DFT results

α-PbO2-type TiO2 with 2 N for O and 1 O vacancy in 16 formula units, most stable configuration found, fully relaxed cell
functional: HSE06 on r2SCAN+rVV10 geometries
remark: the same calculation in r2SCAN+rVV10 missed its lab check; these methods wrongly put other TiO2 phases below rutile; the α-PbO2-type cell's phonons weren't tested
ΔE_tot w.r.t. the rutile-type phase: 12.1 meV per formula unit